Simulation summary

r2SCAN+SOC run on (100)-oriented RhPt surface (P4/nmm), 10.9 Å thick layer finished: E_vac − EF = 4.87 eV
TM run on Pb3SnSe2Te2 (Cm) (remark: doubtful) finished: reciprocal of the direction-averaged inverse hole effective mass = 0.178 m₀
HSE06 run on Hg2Zn4STe5 (P1), In-for-Zn substitution (site 4 of 4), substitution level 1/12 finished: calculated largest gap near EF = 0.826 eV, calculated energy gap between occupied and unoccupied states = 0.000 eV
HSE06 run on Na2ScAgF6 (R3), neutral native F interstitial, 30-atom simulation cell finished: calculated largest gap near EF = 4.729 eV, calculated energy gap between occupied and unoccupied states = 0.061 eV, total magnetization of the cell = 1 μ_B, maximum local spin moment = 0.463 μ_B
HSE06 run on (11-20)-oriented MgInVCl6 surface (P312), 6.3 Å thick layer finished: electron affinity χ = 4.56 eV
r2SCAN+SOC run on (0001)-oriented Ir2In3 surface (P-3m1), 5.5 Å thick layer finished: E_vac − EF = 4.66 eV
MS-PBEl run on (110)-oriented YScPd2 surface (P4/mmm), 9.5 Å thick layer finished: calculated band gap = 0.00 eV
optB88-vdW run on CoNi3Al4 (P4/mmm), Au-for-Co substitution, substitution level 1/8 (remark: doubtful: it includes the strain energy of another functional's geometry) finished: energy of substitution = 1.20 eV
r2SCAN+rVV10 run on Mg5ZnO6 (R32), P-for-O substitution (site 1 of 3), substitution level 1/24 finished: energy of substitution = 8.90 eV
r2SCAN run on SrPbCuO3 (C2/c) finished: average bond length from Sr to its 7 closest atoms = 2.607 Å, average bond length from Pb to its 7 closest atoms = 2.620 Å
PET-OMat-S (machine-learned potential) run on Ag13In3 (Amm2), Si-for-In substitution (next to 11 Ag and 1 In), substitution level 1/6 finished: energy of substitution = 0.99 eV
PBEsol run on NaZr2AsTe2 (R-3m), Hf-for-Zr substitution, substitution level 1/8 finished: energy of substitution = 0.37 eV
BEEF-vdW run on ScPd2Ga (P63/mmc), (10-10) surface, 11.1 Å film finished: E_vac − EF = 3.98 eV
HISS run on (11-20)-oriented RbHgTlCl6 surface (P312), 3.4 Å thick layer finished: calculated minimum direct energy gap = 4.727 eV
r2SCAN+rVV10 run on NbPdSi (P-62m) finished: E_f = -0.66 eV/atom
SevenNet-0 (machine-learned potential) run on Ga5Ge (Cmmm) (remark: without LO-TO splitting) finished: maximum zone-center phonon frequency (no LO-TO splitting) = 108 1/cm